First-principles data

Task: estimate the HSE06+D3 result for tetragonal Fe1 In2 S1 Se3 [P4<sub>1</sub>, no. 76].
Answer: volume 23.2 Å3/atom

Q: What does r²SCAN+rVV10 give for monoclinic Mn2 Te5 Y2 [Cm, no. 8]?
A: The E<sub>form</sub> is -1.16 eV atom⁻¹.